r2SCAN-D4/SMD//B3LYP-D4 with no outer waters gives the aqueous conversion of [VOF3(H2O)]⁻ (distorted trigonal bipyramidal, doublet) to [VOF3(H2O)2]⁻ (octahedral, doublet) (balanced by liquid water) (remark: not checked against measurements) a standard Gibbs energy change at 25 °C of 11.8 kJ mol⁻¹.

LC-ωPBE-D3(BJ)/SMD//B3LYP-D4 with no outer waters predicts that the aqueous conversion of [Ge(OH)2(H2O)] (trigonal pyramidal, singlet) to [Ge(OH)2] (bent, singlet) (balanced with H2O(l)) (remark: not checked against measurements) has a standard Gibbs energy change at 25 °C of 2.1 kJ mol⁻¹.

ωB97M-V/SMD//B3LYP-D4 with no outer waters predicts that the aqueous conversion of [Fe(C5H9NO2)(OH)(H2O)4]²⁺ (octahedral, sextet, ligand bound by 1 carboxyl O, protonated at amine N) to [Fe(C5H9NO2)(OH)(H2O)3]²⁺ (octahedral, sextet, ligand bound by 2 carboxyl O, protonated at amine N) (balanced by liquid water; ligand, in any protonation state: L-prolinate) (remark: not checked against measurements) has a standard Gibbs energy change at 25 °C of 14.4 kJ mol⁻¹.

r2SCAN-D4/SMD//B3LYP-D4 with no outer waters gives the aqueous conversion of [Ga(C3H7NO2)(OH)(H2O)4]²⁺ (octahedral, singlet, ligand bound by 1 carboxyl O, protonated at amine N) to [Ga(C3H7NO2)(OH)(H2O)3]²⁺ (octahedral, singlet, ligand bound by 2 carboxyl O, protonated at amine N) (balanced by liquid water; ligand, in any protonation state: β-alaninate) (remark: not checked against measurements) a standard Gibbs energy change at 25 °C of 7.6 kJ mol⁻¹.

r2SCAN-D4/SMD//B3LYP-D4 with no outer waters predicts that the aqueous conversion of [Ga(C2H4NO2)(OH)(H2O)3]⁺ (octahedral, singlet, ligand bound by 1 amine N and 1 carboxyl O) to [Ga(C2H4NO2)(OH)(H2O)2]⁺ (trigonal bipyramidal, singlet, ligand bound by 1 amine N and 1 carboxyl O) (balanced by liquid water; ligand, in any protonation state: glycinate) (remark: not checked against measurements) has a standard Gibbs energy change at 25 °C of 19.1 kJ mol⁻¹.

LC-ωPBE-D3(BJ)/SMD//B3LYP-D4 with no outer waters gives the aqueous conversion of [Sn(NH3)(OH)(H2O)3]⁺ (roughly square pyramidal, singlet) to [Sn(NH3)(OH)(H2O)2]⁺ (seesaw, singlet) (balanced with H2O(l)) (remark: not checked against measurements) a standard Gibbs energy change at 25 °C of -18.3 kJ mol⁻¹.

LC-ωPBE-D3(BJ)/SMD//B3LYP-D4 with no outer waters gives the aqueous conversion of [NbO(O2)(OH)2(H2O)2]⁻ (distorted pentagonal bipyramidal, singlet, ligand bound by 2 O) to [NbO(O2)(OH)2(H2O)]⁻ (octahedral, singlet, ligand bound by 2 O) (balanced by liquid water; ligand, in any protonation state: peroxide) (remark: not checked against measurements) a standard Gibbs energy change at 25 °C of -9.6 kJ mol⁻¹.

LC-ωPBE-D3(BJ)/SMD//B3LYP-D4 with no outer waters gives the aqueous conversion of [In(HO2)(OH)(H2O)4]⁺ (octahedral, singlet, ligand bound by 1 O, protonated at O) to [In(HO2)(OH)(H2O)3]⁺ (trigonal bipyramidal, singlet, ligand bound by 1 O, protonated at O) (balanced by liquid water; ligand, in any protonation state: peroxide) (remark: not checked against measurements) a standard Gibbs energy change at 25 °C of 11.6 kJ mol⁻¹.

LC-ωPBE-D3(BJ)/SMD//B3LYP-D4 with no outer waters gives the aqueous conversion of [HfF(OH)4(H2O)]⁻ (octahedral, singlet) to [HfF(OH)4]⁻ (trigonal bipyramidal, singlet) (balanced by liquid water) (remark: not checked against measurements) a standard Gibbs energy change at 25 °C of 4.9 kJ mol⁻¹.

r2SCAN-D4/SMD//B3LYP-D4 with no outer waters predicts that the aqueous conversion of [Cu(NCS)(H2O)3] (distorted tetrahedral, singlet, ligand bound by 1 N) to [Cu(NCS)(H2O)2] (T-shaped, singlet, ligand bound by 1 N) (balanced by liquid water; ligand, in any protonation state: thiocyanate) (remark: not checked against measurements) has a standard Gibbs energy change at 25 °C of -7.1 kJ mol⁻¹.

LC-ωPBE-D3(BJ)/SMD//B3LYP-D4 with no outer waters predicts that the aqueous conversion of [Co(C2H8N2)2(H2O)2]²⁺ (octahedral, quartet, ligand bound by 4 amine N) to [Co(C2H8N2)2(H2O)]²⁺ (square pyramidal, doublet, ligand bound by 4 amine N) (balanced by liquid water; ligand, in any protonation state: ethylenediamine) (remark: not checked against measurements) has a standard Gibbs energy change at 25 °C of -3.8 kJ mol⁻¹.

ωB97M-V/SMD//B3LYP-D4 with no outer waters gives the aqueous conversion of [Bi(NH3)4(H2O)4]³⁺ (distorted dodecahedral, singlet) to [Bi(NH3)4]³⁺ (seesaw, singlet) (balanced with H2O(l)) (remark: not checked against measurements) a standard Gibbs energy change at 25 °C of 5.5 kJ mol⁻¹.

LC-ωPBE-D3(BJ)/SMD//B3LYP-D4 with no outer waters gives the aqueous conversion of [ZnF2(OH)(H2O)]⁻ (tetrahedral, singlet) to [ZnF2(OH)]⁻ (trigonal planar, singlet) (balanced by liquid water) (remark: not checked against measurements) a standard Gibbs energy change at 25 °C of 13.6 kJ mol⁻¹.

ωB97M-V/SMD//B3LYP-D4 with no outer waters predicts that the aqueous conversion of [Bi(CH3N5)(OH)(H2O)5]²⁺ (distorted pentagonal bipyramidal, singlet, ligand bound by 1 ring N, protonated at ring N) to [Bi(CH3N5)(OH)(H2O)3]²⁺ (square pyramidal, singlet, ligand bound by 1 ring N, protonated at ring N) (balanced by liquid water; ligand, in any protonation state: 5-aminotetrazolate) (remark: not checked against measurements) has a standard Gibbs energy change at 25 °C of -7.7 kJ mol⁻¹.

LC-ωPBE-D3(BJ)/SMD//B3LYP-D4 with no outer waters gives the aqueous conversion of [Cu(C2H7NO)(H2O)4]²⁺ (octahedral, doublet, ligand bound by 1 alcohol OH and 1 amine N, protonated at coordinated alcohol O) to [Cu(C2H7NO)(H2O)5]²⁺ (octahedral, doublet, ligand bound by 1 amine N, protonated at alcohol O) (balanced by liquid water; ligand, in any protonation state: ethanolamine) (remark: not checked against measurements) a standard Gibbs energy change at 25 °C of 25.6 kJ mol⁻¹.

ωB97M-V/SMD//B3LYP-D4 with no outer waters predicts that the aqueous conversion of [Cu(C6H5O7)(OH)(H2O)]²⁻ (distorted square pyramidal, doublet, ligand bound by 1 alcohol OH and 2 carboxyl O, protonated at coordinated alcohol O) to [Cu(C6H5O7)(OH)(H2O)2]²⁻ (octahedral, doublet, ligand bound by 1 alcohol OH and 2 carboxyl O, protonated at coordinated alcohol O) (balanced by liquid water; ligand, in any protonation state: citrate) (remark: not checked against measurements) has a standard Gibbs energy change at 25 °C of 13.3 kJ mol⁻¹.

PBE0-D3(BJ)/SMD//B3LYP-D4 with no outer waters gives the aqueous conversion of [Si(C6H4O2)3]²⁻ (octahedral, singlet, ligand bound by 6 phenolic O) to [Si(C6H4O2)2(C6H5O2)(OH)]²⁻ (octahedral, singlet, ligand bound by 5 phenolic O, protonated at phenolic O) (balanced by liquid water; ligand, in any protonation state: catecholate) (remark: not checked against measurements) a standard Gibbs energy change at 25 °C of 33.0 kJ mol⁻¹.

ωB97M-V/SMD//B3LYP-D4 with 12 explicit outer waters and a learned potential's vibrations predicts that the aqueous conversion of [In(C2O4)(OH)(H2O)3] (octahedral, singlet, ligand bound by 2 carboxyl O) to [In(C2O4)(OH)(H2O)4] (capped trigonal prismatic, singlet, ligand bound by 2 carboxyl O) (balanced by liquid water; ligand, in any protonation state: oxalate) (remark: not checked against measurements; unsure by about 10 kJ/mol; a structure keeps a stray imaginary mode) has a standard Gibbs energy change at 25 °C of 14.0 kJ mol⁻¹.

LC-ωPBE-D3(BJ)/SMD//B3LYP-D4 with no outer waters gives the aqueous conversion of [Co(OH)2(H2O)4] (octahedral, quartet) to [Co(OH)2(H2O)2] (tetrahedral, quartet) (balanced by liquid water) (remark: not checked against measurements) a standard Gibbs energy change at 25 °C of -25.3 kJ mol⁻¹.

r2SCAN-D4/SMD//B3LYP-D4 with no outer waters predicts that the aqueous conversion of [Sn(CH3N5)(OH)(H2O)2]⁺ (distorted seesaw, singlet, ligand bound by 1 ring N, protonated at ring N) to [Sn(CH3N5)(OH)(H2O)]⁺ (trigonal pyramidal, singlet, ligand bound by 1 ring N, protonated at ring N) (balanced by liquid water; ligand, in any protonation state: 5-aminotetrazolate) (remark: not checked against measurements) has a standard Gibbs energy change at 25 °C of -0.4 kJ mol⁻¹.

PBE0-D3(BJ)/SMD//B3LYP-D4 with no outer waters predicts that the aqueous conversion of [Ni(OH)2(H2O)4]⁺ (octahedral, doublet) to [Ni(OH)2(H2O)3]⁺ (square pyramidal, doublet) (balanced with H2O(l)) (remark: not checked against measurements) has a standard Gibbs energy change at 25 °C of 11.1 kJ mol⁻¹.

LC-ωPBE-D3(BJ)/SMD//B3LYP-D4 with no outer waters gives the aqueous conversion of [Ru(C5H8NO4)(OH)(H2O)3]⁺ (octahedral, doublet, ligand bound by 1 amine N and 1 carboxyl O, protonated at carboxyl O) to [Ru(C5H8NO4)(OH)(H2O)2]⁺ (octahedral, doublet, ligand bound by 1 amine N and 2 carboxyl O, protonated at carboxyl O) (balanced by liquid water; ligand, in any protonation state: L-glutamate) (remark: not checked against measurements) a standard Gibbs energy change at 25 °C of 3.7 kJ mol⁻¹.

LC-ωPBE-D3(BJ)/SMD//B3LYP-D4 with no outer waters gives the aqueous conversion of [TaO(OH)4(H2O)]⁻ (distorted octahedral, singlet) to [TaO(OH)4]⁻ (trigonal bipyramidal, singlet) (balanced with H2O(l)) (remark: not checked against measurements) a standard Gibbs energy change at 25 °C of -3.8 kJ mol⁻¹.

PBE0-D3(BJ)/SMD//B3LYP-D4 with no outer waters gives the aqueous conversion of [WO(C2O4)(OH)2(H2O)] (distorted octahedral, singlet, ligand bound by 2 carboxyl O) to [WO(C2O4)(OH)2] (square pyramidal, singlet, ligand bound by 2 carboxyl O) (balanced by liquid water; ligand, in any protonation state: oxalate) (remark: not checked against measurements) a standard Gibbs energy change at 25 °C of 18.7 kJ mol⁻¹.

ωB97M-V/SMD//B3LYP-D4 with no outer waters predicts that the aqueous conversion of [Ru(C2H5O7P2)(OH)(H2O)3]⁻ (octahedral, doublet, ligand bound by 2 phosphoryl O, protonated at alcohol O and phosphoryl O) to [Ru(C2H4O7P2)(H2O)4]⁻ (octahedral, doublet, ligand bound by 2 phosphoryl O, protonated at alcohol O) (balanced by liquid water; ligand, in any protonation state: 1-hydroxyethane-1,1-diphosphonate) (remark: not checked against measurements) has a standard Gibbs energy change at 25 °C of 11.6 kJ mol⁻¹.